Ga dangling bond with two As and one O back-bond near the Al2O3/cation-terminated In0.5Ga0.5As(001) interface, 0.5 Å into the In0.5Ga0.5As from interface 2, the lower cation-terminated (001) face of In0.5Ga0.5As against Al2O3, total charge -1, reaction: Ga-H → bare Ga + H in a nearby bond / DFT-r2SCAN (remark: one path at one site in one model; the bonds that change differ from those named; not checked against measurements) / energy of the initial state relative to the neutral passivated site alone and an electron at the conduction edge of In0.5Ga0.5As 0.87 eV / energy of the transition state relative to the neutral passivated site alone and an electron at the conduction edge of In0.5Ga0.5As 2.14 eV / energy of the final state relative to the neutral passivated site alone and an electron at the conduction edge of In0.5Ga0.5As 1.72 eV